At the r2SCAN shifted to the HSE06 gap level, FrTl4F5 [C2/m] shows an onset of direct absorption at 1 per μm of 4.07 eV, a theoretical onset above band gap of 0.04 eV, an onset of direct absorption at 10 per μm of 4.17 eV, a direct absorption at 589 nm of 0.00 per μm and an efficiency of an ideal solar cell 0.5 μm thick by direct absorption of 0.0 %. According to r²SCAN, MgCd2O3 [P-3m1] has an electron density of states mass of 0.21 m_e, an effective density of conduction states at 300 K of 2.5e+18 per cm³, a distance to the next conduction band of 3.57 eV, a hole mass of 1.2 m_e, a hole density of states mass of 8.7 m_e and an effective density of valence states at 300 K of 6.4e+20 per cm³. According to r²SCAN, Fe5Ni2Ir [I4/mmm] has a theoretical band gap of 0.00 eV. At the r²SCAN level, Ba2Pt4Sb3As [P-4m2] shows an interband ε2 (0.5 eV) of 46, an interband ε2 (0.75 eV) of 30, an interband ε2 (1 eV) of 25, an interband ε2 (1.25 eV) of 23, an interband ε2 (1.5 eV) of 17 and an interband ε2 (2 eV) of 11. According to r²SCAN, VCrCoIr [Pmmm] (remark: metallic, and in good metals electrons carry most of the heat) has a bulk over shear modulus of 2.20, a longitudinal sound speed of 5.49 km/s, a transverse sound speed of 2.92 km/s, a mean sound speed of 3.26 km/s, a Debye temperature of 414 K and a minimum lattice thermal conductivity of 1.1 W/(m K). According to r²SCAN, the 119Sn Mössbauer spectrum of Na4SnS4 [P-421c] has an isomer shift against CaSnO3 or SnO2 (Sn) of 1.25 mm/s, a quadrupole splitting (Sn) of -0.25 mm/s, a field gradient Vzz (Sn) of 2.97 ×10²¹ V/m² and a field gradient's asymmetry (Sn) of 0.00. According to r2SCAN+rVV10, AuSb2 [P-3m1] has a mean Bader basin volume (Au) of 23.6 Å³ and a mean Bader basin volume (Sb) of 24.9 Å³. According to r²SCAN, Pd5PtIn2 [Pbam] has a field gradient Vzz (In) of 0.44 ×10²¹ V/m², a field gradient's asymmetry (In) of 0.37, a quadrupole coupling size (In) of 8.17 MHz and a highest NQR line (In) of 1.35 MHz. At the r²SCAN level, Fe2CoRhP2 [Pmc2_1] shows a magnetic moment of 0.64 μB per atom. According to r2SCAN+U+rVV10, RbCdMnCl5 [C2/c] has a magnetic moment of 0.00 μB per atom. At the HSE level, CsFeIrO6 [P312] shows a theoretical least direct gap of 0.77 eV. At the r²SCAN level, the 119Sn Mössbauer spectrum of Ca2NiCu3Sn4 [P-4m2] shows a mean isomer shift against CaSnO3 or SnO2 of 1.87 mm/s. At the r2SCAN+rVV10 level, BaHo2Te4 [Pnma] shows a hole mass (along a) of 0.24 m_e, a hole mass (along c) of 0.91 m_e and a hole mass (along b) of 1.5 m_e. At the r²SCAN level, VRh3Ge2 [Imma] shows a nearest neighbours (Rh–Ge) of 2.49 Å and a nearest neighbours (V–V) of 2.55 Å. At the r²SCAN level, Hf4Mn3Ni [P2/m] shows a mean Bader charge (Hf) of 0.94 e, a mean Bader charge (Mn) of -0.78 e and a mean Bader charge (Ni) of -1.43 e. At the GW (G0W0 from r2SCAN) level, ordered GeTe0.75Se0.25 [R3m] shows a theoretical band gap of 0.52 eV. At the r²SCAN level, ScRuSb2 [P4/nmm] shows a unscreened plasma energy of free electrons of 4.97 eV, a least unscreened plasma energy over polarisations of 3.18 eV, a lowest plasmon of 17.83 eV, a plasmonic quality −ε1/ε2 at 633 nm of 0.14, a sunlight absorbed by an opaque piece of 37 % and a daylight through a 10 nm film of 25 %. At the r2SCAN+rVV10 level, BaHgSnSe4 [Ama2] shows a formation energy of -0.99 eV per atom. At the r²SCAN level, KBa2LaF8 [I-4m2] shows a volume of 18.5 Å³ per atom. At the r²SCAN level, V4GaSiC2 [P-6m2] shows a unscreened plasma energy of free electrons of 3.67 eV, a least unscreened plasma energy over polarisations of 1.67 eV, a lowest plasmon of 18.96 eV, a sunlight absorbed by an opaque piece of 46 %, a daylight through a 10 nm film of 26 % and a width of hyperbolic range of 0.00 eV. According to r²SCAN, Nb4Fe2In5 [P2/m] has a magnetic moment of 0.00 μB per atom. According to r²SCAN, NbPd2Pt2 [C2/m] has a nearest neighbours (Nb–Pt) of 2.75 Å and a nearest neighbours (Pd–Pd) of 2.76 Å. According to r²SCAN, CrNiP [P-62m] has a mean spins with what they induce (Cr) of 3.03 μB. At the r²SCAN level, VRuRhGa [P4mm] shows an interband ε2 (3 eV) of 29 and an interband ε2 (5 eV) of 10. At the r²SCAN level, Ca3Pt4Zn4 [Immm] shows a theoretical band gap with spin-orbit coupling of 0.00 eV. At the r²SCAN level, Y2Pt2Bi [P4/mbm] shows an interband ε2 (3 eV) of 14 and an interband ε2 (5 eV) of 7.7. According to r²SCAN, Tm2Te4SO14 [P-1] (remark: 4f levels left out) has an energy above hull of 0.0 meV/atom, a density of 6.20 g/cm³ and a formation energy with spin-orbit coupling of -1.924 eV/atom. At the r²SCAN level, ordered Ba0.5Ca0.5SnO3 [Pmc2_1] shows a quadrupole coupling size (Ca) of 1.85 MHz, a highest NQR line (Ca) of 0.397 MHz, a field gradient Vzz (Sn) of 1.16 ×10²¹ V/m² and a field gradient's asymmetry (Sn) of 0.32. At the r2SCAN+rVV10 level, KAgLaCl5 [C2/c] shows a volume of 30.6 Å³ per atom. At the r2SCAN shifted to the HSE06 gap level, CdReO4Cl [C2/m] shows a refractive index at 589 nm (along b) of 1.84, a refractive index at 589 nm (at 4° from a) of 1.86 and a refractive index at 589 nm (nearly perpendicular to the ab plane) of 1.87. According to r2SCAN+U, CuCr2O6 [P-1] has a site moments (Cu) of -0.59 μB and a site moments (Cr) of 0.81 μB. At the r²SCAN level, TaPd8Au2 [C2/m] shows a theoretical band gap of 0.00 eV.